DFT results

We ran DFT-r2SCAN on lanthanum gold oxide (LaAuO3) in P21/c and found that its formation energy is -2.02 eV per atom.
We ran DFT-r2SCAN on uranium cobalt germanide (UCo2Ge2) in I4/mmm and found that its formation energy is -0.41 eV per atom.
We ran r²SCAN+U on magnesium manganese fluoride (MgMnF5) in C2/c and found that its formation energy is -3.14 eV per atom.
We ran DFT-r2SCAN on Li4MgGa in P6/mmm and found that its formation energy is -0.18 eV per atom.
We ran DFT-r2SCAN on DyPt4In4 in P63/mmc and found that its formation energy is -0.83 eV per atom.
We ran DFT-r2SCAN on silver telluride (AgTe2) in Pa-3 and found that its formation energy is -0.04 eV per atom.
When dysprosium manganese palladium oxide (Dy2MnPdO6) in P21/c is calculated with r²SCAN+U, the formation energy is -2.67 eV per atom.
We ran DFT-r2SCAN on cesium indium telluride (CsInTe2) in I4/mcm and found that its formation energy is -0.93 eV per atom.
We ran DFT-r2SCAN on LaMg6In6 intermetallic in Immm and found that its formation energy is -0.26 eV per atom.
When CuRh2Se4 in Fd-3m is calculated with DFT-r2SCAN, the formation energy is -0.48 eV per atom.
When C1 F2 Pr2 in P-3m1 is calculated with rev-vdW-DF2, the formation energy is -2.35 eV per atom.
When GeH3Cl in Cmc21 is calculated with optB86b-vdW, the formation energy is -0.22 eV per atom.